Formula; Symmetry; System; Method; Result
AuKCsP; P21/m; Mössbauer hyperfine parameters of 197Au; r2SCAN+rVV10; "gold quadrupole splitting Δ -6.36 mm/s; EFG Vzz (Au) -59.9 ×10²¹ V/m²; ηQ(Au) 0.06"
Au2Pd6Y; P42/mnm; Mössbauer hyperfine parameters of 197Au; r²SCAN; "gold quadrupole splitting Δ -1.06 mm/s; EFG Vzz (Au) -9.89 ×10²¹ V/m²; ηQ(Au) 0.29"
AuCoCa2N; P4/mmm; Mössbauer hyperfine parameters of 197Au; r²SCAN; "gold quadrupole splitting Δ -0.72 mm/s; EFG Vzz (Au) -6.82 ×10²¹ V/m²; ηQ(Au) 0.00"
TlAuAg2Mg2Sc2; P-4m2; Mössbauer hyperfine parameters of 197Au; r²SCAN; "gold quadrupole splitting Δ -0.09 mm/s; EFG Vzz (Au) -0.81 ×10²¹ V/m²; ηQ(Au) 0.00"
IrZr3C; Cmcm; Mössbauer hyperfine parameters of 193Ir; r²SCAN; "iridium quadrupole splitting Δ 4.62 mm/s; EFG Vzz (Ir) 28.6 ×10²¹ V/m²; ηQ(Ir) 0.54"
SnAuLa3S7; P63; Mössbauer hyperfine parameters of 197Au; r²SCAN; "gold quadrupole splitting Δ 4.11 mm/s; EFG Vzz (Au) 38.7 ×10²¹ V/m²; ηQ(Au) 0.00"
AuPt2Mn; P4/mmm; Mössbauer hyperfine parameters of 197Au; r²SCAN; "gold quadrupole splitting Δ -0.99 mm/s; EFG Vzz (Au) -9.33 ×10²¹ V/m²; ηQ(Au) 0.00"
Ir2RuFe; P4/mmm; Mössbauer hyperfine parameters of 193Ir; r²SCAN; "iridium quadrupole splitting Δ 0.77 mm/s; EFG Vzz (Ir) 5.00 ×10²¹ V/m²; ηQ(Ir) 0.00"